DFT results

| Formula | Symmetry | Case | Functional | Result |
|---|---|---|---|---|
| La₄PAsSb₂ | No. 10 | - | DFT (r2SCAN) | volume per atom 32.0 Å3/atom |
| ordered AlP₀.₄As₀.₆ | No. 119 | -2% biaxial strain in the (110) plane | hybrid DFT (HSE06) | calculated energy gap 1.93 eV |
| Al3Cu2 | I4/mmm | at 4 GPa | r²SCAN+rVV10 | density of states within about 0.2 eV of the Fermi energy 0.319 states/eV per atom |
| WPt | Pmma | - | DFT (PBEsol) | bulk resistivity at room temperature 17.6 micro-ohm cm |
| orthorhombic AgAlO₂ | - | -2.4% biaxial strain in the (001) plane | DFT (r2SCAN) | total energy per atom referenced to zero strain 7.167 meV per atom; mean in-plane stress σ∥ (positive = tensile) -3.926 GPa |
| NaLi2WO3F3 | R3 | - | AK13 | calculated energy gap 5.26 eV |
| W₂VC₃ | No. 8 | - | DFT (PBEsol) | lowest optical-branch frequency at the BZ center (negative for an imaginary mode) 179.9 cm-1; electron-phonon coupling strength λ 0.441; 300 K electron mean free path 4.880 nm |
| AcAg₂BSe₃S | No. 1 | - | DFT (PBEsol) | lowest optical-branch frequency at the BZ center (negative for an imaginary mode) 38.66 cm-1 |